DFT results

- h-boron nitride, boron monovacancy (VB), at the measured lattice, charge 0, spin 1/2, about C2v symmetry, nucleus: B with 3 N at 1.40 to 1.45 Å, 1.4 Å from the atom with the most spin, mean of 2 alike: r2SCAN on HSE06 geometries (remark: may be spin-contaminated) quadrupole coupling eQVzz/h of ¹¹B 3.54 MHz, net spin on the atom (in its Voronoi cell) 0.001 electrons